{"compound": "AlP₃O₆N₂", "space_group": "C2, no. 5", "method": "derived from diffusion Monte Carlo on cohesion (with LDA's fixed nodes) and from the RPA on formation and cohesion (on r²SCAN's orbitals)", "RPA underestimation of the cohesive energy [eV per atom]": 0.32}
{"compound": "alpha-aluminium phosphate", "method": "derived from diffusion Monte Carlo on cohesion (with LDA's fixed nodes) and from the RPA on formation and cohesion (on r²SCAN's orbitals)", "RPA underestimation of the cohesive energy [eV per atom]": 0.31}
{"compound": "rock-salt strontium selenide", "method": "derived from diffusion Monte Carlo on cohesion (with LDA's fixed nodes) and from the RPA on formation and cohesion (on r²SCAN's orbitals)", "RPA underestimation of the cohesive energy [eV per atom]": 0.20}
{"compound": "SbO(AsO₄)", "space_group": "C2/c, no. 15", "method": "derived from diffusion Monte Carlo on cohesion (with LDA's fixed nodes) and from the RPA on formation and cohesion (on r²SCAN's orbitals)", "RPA underestimation of the cohesive energy [eV per atom]": 0.31}
{"compound": "Al₂SiSe", "space_group": "I4̄2d, no. 122", "method": "derived from diffusion Monte Carlo on cohesion (with LDA's fixed nodes) and from the RPA on formation and cohesion (on r²SCAN's orbitals)", "RPA underestimation of the cohesive energy [eV per atom]": 0.18}
{"compound": "α-boron suboxide", "method": "derived from diffusion Monte Carlo on cohesion (with LDA's fixed nodes) and from the RPA on formation and cohesion (on r²SCAN's orbitals)", "RPA underestimation of the cohesive energy [eV per atom]": 0.40}
{"compound": "Al₅B₃C₆", "space_group": "Cm, no. 8", "method": "derived from diffusion Monte Carlo on cohesion (with LDA's fixed nodes) and from the RPA on formation and cohesion (on r²SCAN's orbitals)", "RPA underestimation of the cohesive energy [eV per atom]": 0.39}
{"compound": "lithium fluoride", "method": "derived from diffusion Monte Carlo on cohesion (with LDA's fixed nodes) and from the RPA on formation and cohesion (on r²SCAN's orbitals)", "RPA underestimation of the cohesive energy [eV per atom]": 0.21}
{"compound": "BaMgO₂", "space_group": "P3₁21, no. 152", "method": "derived from diffusion Monte Carlo on cohesion (with LDA's fixed nodes) and from the RPA on formation and cohesion (on r²SCAN's orbitals)", "RPA underestimation of the cohesive energy [eV per atom]": 0.13}
{"compound": "Mg2SeBr2", "space_group": "R-3m", "method": "derived from diffusion Monte Carlo on cohesion (with LDA's fixed nodes) and from the RPA on formation and cohesion (on r²SCAN's orbitals)", "RPA underestimation of the cohesive energy [eV per atom]": 0.20}
{"compound": "BeB₁₀CAs₂", "space_group": "Cm, no. 8", "method": "derived from diffusion Monte Carlo on cohesion (with LDA's fixed nodes) and from the RPA on formation and cohesion (on r²SCAN's orbitals)", "RPA underestimation of the cohesive energy [eV per atom]": 0.38}
{"compound": "AlAsF6", "space_group": "R-3", "method": "derived from diffusion Monte Carlo on cohesion (with LDA's fixed nodes) and from the RPA on formation and cohesion (on r²SCAN's orbitals)", "RPA underestimation of the cohesive energy [eV per atom]": 0.22}
{"compound": "Ba3(BO3)2", "space_group": "R-3c", "method": "derived from diffusion Monte Carlo on cohesion (with LDA's fixed nodes) and from the RPA on formation and cohesion (on r²SCAN's orbitals)", "RPA underestimation of the cohesive energy [eV per atom]": 0.24}
{"compound": "Sr₂C₃", "space_group": "C2/m, no. 12", "method": "derived from diffusion Monte Carlo on cohesion (with LDA's fixed nodes) and from the RPA on formation and cohesion (on r²SCAN's orbitals)", "RPA underestimation of the cohesive energy [eV per atom]": 0.28}
{"compound": "BaCaB₄C₄", "space_group": "P4/nbm, no. 125", "method": "derived from diffusion Monte Carlo on cohesion (with LDA's fixed nodes) and from the RPA on formation and cohesion (on r²SCAN's orbitals)", "RPA underestimation of the cohesive energy [eV per atom]": 0.45}
{"compound": "BeAl2SiN4", "space_group": "I-42m", "method": "derived from diffusion Monte Carlo on cohesion (with LDA's fixed nodes) and from the RPA on formation and cohesion (on r²SCAN's orbitals)", "RPA underestimation of the cohesive energy [eV per atom]": 0.23}
{"compound": "B₃AsO₆", "space_group": "R3, no. 146", "method": "derived from diffusion Monte Carlo on cohesion (with LDA's fixed nodes) and from the RPA on formation and cohesion (on r²SCAN's orbitals)", "RPA underestimation of the cohesive energy [eV per atom]": 0.35}
{"compound": "BaSr₅O₆", "space_group": "C2/m, no. 12", "method": "derived from diffusion Monte Carlo on cohesion (with LDA's fixed nodes) and from the RPA on formation and cohesion (on r²SCAN's orbitals)", "RPA underestimation of the cohesive energy [eV per atom]": 0.20}
{"compound": "AlB₃C₃", "space_group": "Pnma, no. 62", "method": "derived from diffusion Monte Carlo on cohesion (with LDA's fixed nodes) and from the RPA on formation and cohesion (on r²SCAN's orbitals)", "RPA underestimation of the cohesive energy [eV per atom]": 0.41}
{"compound": "T2-MgAl₂C₂", "method": "derived from diffusion Monte Carlo on cohesion (with LDA's fixed nodes) and from the RPA on formation and cohesion (on r²SCAN's orbitals)", "RPA underestimation of the cohesive energy [eV per atom]": 0.25}
{"compound": "rhombohedral Al4C3", "space_group": "R-3m", "method": "derived from diffusion Monte Carlo on cohesion (with LDA's fixed nodes) and from the RPA on formation and cohesion (on r²SCAN's orbitals)", "RPA underestimation of the cohesive energy [eV per atom]": 0.34}
{"compound": "B2 strontium oxide", "method": "derived from diffusion Monte Carlo on cohesion (with LDA's fixed nodes) and from the RPA on formation and cohesion (on r²SCAN's orbitals)", "RPA underestimation of the cohesive energy [eV per atom]": 0.15}
{"compound": "o-B₆S", "method": "derived from diffusion Monte Carlo on cohesion (with LDA's fixed nodes) and from the RPA on formation and cohesion (on r²SCAN's orbitals)", "RPA underestimation of the cohesive energy [eV per atom]": 0.39}
{"compound": "strontium carbide-II", "space_group": "C2/c, no. 15", "method": "derived from diffusion Monte Carlo on cohesion (with LDA's fixed nodes) and from the RPA on formation and cohesion (on r²SCAN's orbitals)", "RPA underestimation of the cohesive energy [eV per atom]": 0.33}
{"compound": "LiAlB4C4", "space_group": "P63mc", "method": "derived from diffusion Monte Carlo on cohesion (with LDA's fixed nodes) and from the RPA on formation and cohesion (on r²SCAN's orbitals)", "RPA underestimation of the cohesive energy [eV per atom]": 0.39}
{"compound": "α-beryllium sulfate", "method": "derived from diffusion Monte Carlo on cohesion (with LDA's fixed nodes) and from the RPA on formation and cohesion (on r²SCAN's orbitals)", "RPA underestimation of the cohesive energy [eV per atom]": 0.28}
{"compound": "beryllium arsenide", "space_group": "I4̄2d, no. 122", "method": "derived from diffusion Monte Carlo on cohesion (with LDA's fixed nodes) and from the RPA on formation and cohesion (on r²SCAN's orbitals)", "RPA underestimation of the cohesive energy [eV per atom]": 0.06}
{"compound": "CaMg(BO₃)F", "space_group": "Pnma, no. 62", "method": "derived from diffusion Monte Carlo on cohesion (with LDA's fixed nodes) and from the RPA on formation and cohesion (on r²SCAN's orbitals)", "RPA underestimation of the cohesive energy [eV per atom]": 0.25}
{"compound": "zinc-blende boron nitride", "method": "derived from diffusion Monte Carlo on cohesion (with LDA's fixed nodes) and from the RPA on formation and cohesion (on r²SCAN's orbitals)", "RPA underestimation of the cohesive energy [eV per atom]": 0.34}
{"compound": "MgB₂C₂", "space_group": "Pnnm, no. 58", "method": "derived from diffusion Monte Carlo on cohesion (with LDA's fixed nodes) and from the RPA on formation and cohesion (on r²SCAN's orbitals)", "RPA underestimation of the cohesive energy [eV per atom]": 0.34}
{"compound": "Mg₃B₆C₈", "space_group": "C222₁, no. 20", "method": "derived from diffusion Monte Carlo on cohesion (with LDA's fixed nodes) and from the RPA on formation and cohesion (on r²SCAN's orbitals)", "RPA underestimation of the cohesive energy [eV per atom]": 0.41}
{"compound": "Al₃SiBC₄", "space_group": "R3m, no. 160", "method": "derived from diffusion Monte Carlo on cohesion (with LDA's fixed nodes) and from the RPA on formation and cohesion (on r²SCAN's orbitals)", "RPA underestimation of the cohesive energy [eV per atom]": 0.39}